Calculated properties

MoO₃ in #159 was studied in DFT (r2SCAN), where its ion-clamped dielectric constant (r²SCAN) equals 4.80. In the lab, MoO3 (Pnma) shows an electronic permittivity of 5.31.
Within DFT (r2SCAN), Ba2ThSnO6 in R-3 is found to have an ion-clamped dielectric constant (r²SCAN) of 4.07.
Within DFT (r2SCAN), Li2TaSbO6 in P2/c is found to have an ion-clamped dielectric constant (r²SCAN) of 3.83.
Within DFT (r2SCAN), La₂BeO₄ in #62 is found to have an ion-clamped dielectric constant (r²SCAN) of 3.86.
rutile (TiO₂) was studied in DFT (r2SCAN), where its ion-clamped dielectric constant (r²SCAN) equals 7.00. Measurements on it find an electronic permittivity of 7.37 (rutile, weighted mean over directions).
Within DFT (r2SCAN), SrTeO3 in Ama2 is found to have an ion-clamped dielectric constant (r²SCAN) of 4.01.
AgCuSb₂S₄ in #31 was studied in DFT (r2SCAN), where its ion-clamped dielectric constant (r²SCAN) equals 11.10.
CdBr2F8 in P4/mcc was studied in DFT (r2SCAN), where its ion-clamped dielectric constant (r²SCAN) equals 2.66.
Within DFT (r2SCAN), Sr₃CdZn₅O₉ in #9 is found to have an ion-clamped dielectric constant (r²SCAN) of 3.89.
SrCaPb in Pnma was studied in DFT (r2SCAN), where its ion-clamped dielectric constant (r²SCAN) equals 14.39.
Within DFT (r2SCAN), CsBrCl₂ in #166 is found to have an ion-clamped dielectric constant (r²SCAN) of 3.31.
RbVTeO₆ in #46 was studied in DFT (r2SCAN), where its ion-clamped dielectric constant (r²SCAN) equals 4.42.